## monoclinic LaRuGe2 in P2_1/m, (100) face
DFT (r2SCAN) results
γ_surf: 1.1 J m⁻²

## hexagonal PrNHCl in P6_3mc, (10-10) face
r2SCAN+rVV10 results
γ_surf: 0.9 J m⁻²

## rhombohedral ZnMnTi2O6 in R3, (0001) face
r2SCAN+U results
γ_surf: 0.8 J m⁻²

## triclinic sodium orthosilicate (Na4SiO4) in P-1, (31-2) face
DFT (r2SCAN) results
γ_surf: 0.7 J m⁻²

## orthorhombic Fe5Pt in Cmmm, (101) face
DFT (r2SCAN) results
γ_surf: 2.5 J m⁻²

## monoclinic CuSi2P3 in Cc, (101) face
DFT (r2SCAN) results
γ_surf: 0.9 J m⁻²

## Mn3Fe13 in Amm2, (101) surface
DFT (r2SCAN) results
γ_surf: 2.4 J m⁻²

## tetragonal V5Ru2Os in I4/mmm, (103) face
r2SCAN+rVV10 results
γ_surf: 3.5 J m⁻²